First-principles data

1. anatase titanium(IV) oxide, migration of the La interstitial, path: the lowest for long-range travel within one plane, charge +3: r²SCAN (remark: a rival form or path lies close; not checked against measurements) lowest principal value of the saddle's elastic dipole less the ground state's orientation average (positive if it expands the crystal) -15.9 eV, middle principal value of the saddle's elastic dipole less the ground state's orientation average (positive if it expands the crystal) -10.4 eV, highest principal value of the saddle's elastic dipole less the ground state's orientation average (positive if it expands the crystal) 0.4 eV
2. rhombohedral lanthanum aluminium oxide (space group #167), migration of the Fe interstitial, path: the lowest for long-range travel along one line, charge +3: GGA-PBEsol (remark: rough, as the host's stress is far from linear; a rival form or path lies close; the supercell may bias an open shell's anisotropy; not checked against measurements) lowest principal value of the saddle's elastic dipole less the ground state's orientation average (positive if it expands the crystal) -5.9 eV, middle principal value of the saddle's elastic dipole less the ground state's orientation average (positive if it expands the crystal) -3.0 eV, highest principal value of the saddle's elastic dipole less the ground state's orientation average (positive if it expands the crystal) 24.8 eV
3. theta-TaN (space group P-6m2), V migration by the vacancy mechanism, path: the lowest for long-range travel within one plane, on Ta's site, paired with a vacancy of Ta: r²SCAN (remark: not checked against measurements) lowest principal value of the saddle's elastic dipole less the ground state's orientation average (positive if it expands the crystal) 0.6 eV, middle principal value of the saddle's elastic dipole less the ground state's orientation average (positive if it expands the crystal) 2.7 eV, highest principal value of the saddle's elastic dipole less the ground state's orientation average (positive if it expands the crystal) 17.8 eV
4. cubic calcium difluoride, migration of the Au interstitial, path: the lowest for long-range travel, charge +1: HSE (remark: not checked against measurements) lowest principal value of the saddle's elastic dipole less the ground state's orientation average (positive if it expands the crystal) -2.0 eV, middle principal value of the saddle's elastic dipole less the ground state's orientation average (positive if it expands the crystal) 8.2 eV, highest principal value of the saddle's elastic dipole less the ground state's orientation average (positive if it expands the crystal) 9.7 eV
5. cubic gallium monophosphide, migration of the Ge interstitial, path: the lowest for long-range travel, charge 0: HSE (remark: a rival form or path lies close; not checked against measurements) lowest principal value of the saddle's elastic dipole less the ground state's orientation average (positive if it expands the crystal) -6.6 eV, middle principal value of the saddle's elastic dipole less the ground state's orientation average (positive if it expands the crystal) -1.7 eV, highest principal value of the saddle's elastic dipole less the ground state's orientation average (positive if it expands the crystal) 8.9 eV
6. Ta (elemental tantalum) (space group #229), vacancy-mediated Pd diffusion on the Ta sublattice, path: the lowest for long-range travel: GGA-PBEsol (remark: this method missed its lab check) lowest principal value of the saddle's elastic dipole less the ground state's orientation average (positive if it expands the crystal) 0.5 eV, middle principal value of the saddle's elastic dipole less the ground state's orientation average (positive if it expands the crystal) 3.2 eV, highest principal value of the saddle's elastic dipole less the ground state's orientation average (positive if it expands the crystal) 3.2 eV
7. wurtzite ZnO (space group P63mc), Sc migration by the vacancy mechanism, path: the lowest for long-range travel within one plane, on Zn's site, paired with a vacancy of Zn, charge -1: r²SCAN (remark: a rival form or path lies close; not checked against measurements) lowest principal value of the saddle's elastic dipole less the ground state's orientation average (positive if it expands the crystal) -0.8 eV, middle principal value of the saddle's elastic dipole less the ground state's orientation average (positive if it expands the crystal) 1.7 eV, highest principal value of the saddle's elastic dipole less the ground state's orientation average (positive if it expands the crystal) 8.3 eV
8. θ-aluminum(III) oxide, migration of the Ta interstitial, path: the lowest for long-range travel along one line, charge +2: DD-r2SCAN (remark: a rival form or path lies close; the supercell may bias an open shell's anisotropy; not checked against measurements) lowest principal value of the saddle's elastic dipole less the ground state's orientation average (positive if it expands the crystal) -5.1 eV, middle principal value of the saddle's elastic dipole less the ground state's orientation average (positive if it expands the crystal) -0.1 eV, highest principal value of the saddle's elastic dipole less the ground state's orientation average (positive if it expands the crystal) 4.4 eV
9. hexagonal lanthanum sesquioxide (space group #164), migration of the Co interstitial, path: the lowest for long-range travel within one plane, charge +1: HSE (remark: the supercell may bias an open shell's anisotropy; not checked against measurements) lowest principal value of the saddle's elastic dipole less the ground state's orientation average (positive if it expands the crystal) 6.5 eV, middle principal value of the saddle's elastic dipole less the ground state's orientation average (positive if it expands the crystal) 8.9 eV, highest principal value of the saddle's elastic dipole less the ground state's orientation average (positive if it expands the crystal) 15.7 eV
10. cubic Sc2O3 (space group Ia-3), Sn migration by the interstitial mechanism, path: the lowest for long-range travel, charge +4: HSE (remark: a rival form or path lies close; not checked against measurements) lowest principal value of the saddle's elastic dipole less the ground state's orientation average (positive if it expands the crystal) 4.7 eV, middle principal value of the saddle's elastic dipole less the ground state's orientation average (positive if it expands the crystal) 13.0 eV, highest principal value of the saddle's elastic dipole less the ground state's orientation average (positive if it expands the crystal) 16.4 eV
11. cubic yttrium sesquioxide (space group #206), migration of the Ag interstitial, path: the lowest for long-range travel, charge +1: HSE (remark: a rival form or path lies close; not checked against measurements) lowest principal value of the saddle's elastic dipole less the ground state's orientation average (positive if it expands the crystal) -6.8 eV, middle principal value of the saddle's elastic dipole less the ground state's orientation average (positive if it expands the crystal) 4.7 eV, highest principal value of the saddle's elastic dipole less the ground state's orientation average (positive if it expands the crystal) 7.3 eV
12. cubic aluminium arsenide, migration of the Ag interstitial, path: the lowest for long-range travel, charge +1: GGA-PBEsol (remark: a rival form or path lies close; not checked against measurements) lowest principal value of the saddle's elastic dipole less the ground state's orientation average (positive if it expands the crystal) 0.0 eV, middle principal value of the saddle's elastic dipole less the ground state's orientation average (positive if it expands the crystal) 3.0 eV, highest principal value of the saddle's elastic dipole less the ground state's orientation average (positive if it expands the crystal) 3.0 eV
13. zinc-blende GaAs (space group F-43m), K migration by the interstitial mechanism, path: the lowest for long-range travel, charge +1: r²SCAN (remark: this method missed its lab check) lowest principal value of the saddle's elastic dipole less the ground state's orientation average (positive if it expands the crystal) -5.2 eV, middle principal value of the saddle's elastic dipole less the ground state's orientation average (positive if it expands the crystal) -3.9 eV, highest principal value of the saddle's elastic dipole less the ground state's orientation average (positive if it expands the crystal) 13.3 eV
14. MgO (space group Fm-3m), Pd migration by the interstitial mechanism, path: the lowest for long-range travel, charge 0: HSE (remark: not checked against measurements) lowest principal value of the saddle's elastic dipole less the ground state's orientation average (positive if it expands the crystal) -3.0 eV, middle principal value of the saddle's elastic dipole less the ground state's orientation average (positive if it expands the crystal) 0.3 eV, highest principal value of the saddle's elastic dipole less the ground state's orientation average (positive if it expands the crystal) 4.3 eV
15. sinoite (disilicon dinitride oxide), migration of the Mo interstitial, path: the lowest for long-range travel along one line, charge +2: HSE (remark: a rival form or path lies close; the supercell may bias an open shell's anisotropy; not checked against measurements) lowest principal value of the saddle's elastic dipole less the ground state's orientation average (positive if it expands the crystal) -3.7 eV, middle principal value of the saddle's elastic dipole less the ground state's orientation average (positive if it expands the crystal) 0.5 eV, highest principal value of the saddle's elastic dipole less the ground state's orientation average (positive if it expands the crystal) 2.7 eV
16. zinc-blende indium monophosphide (space group #216), vacancy-mediated Fe diffusion on the In sublattice, path: the lowest for long-range travel, charge -3: GGA-PBEsol (remark: a rival form or path lies close; the same calculation in r2SCAN missed its lab check) lowest principal value of the saddle's elastic dipole less the ground state's orientation average (positive if it expands the crystal) -1.2 eV, middle principal value of the saddle's elastic dipole less the ground state's orientation average (positive if it expands the crystal) 0.0 eV, highest principal value of the saddle's elastic dipole less the ground state's orientation average (positive if it expands the crystal) 4.3 eV
17. wurtzite beryllium monoxide (space group #186), vacancy-mediated Cd diffusion on the Be sublattice, path: the lowest for long-range travel within one plane, charge -2: r²SCAN (remark: a rival form or path lies close; not checked against measurements) lowest principal value of the saddle's elastic dipole less the ground state's orientation average (positive if it expands the crystal) -6.8 eV, middle principal value of the saddle's elastic dipole less the ground state's orientation average (positive if it expands the crystal) 3.7 eV, highest principal value of the saddle's elastic dipole less the ground state's orientation average (positive if it expands the crystal) 7.2 eV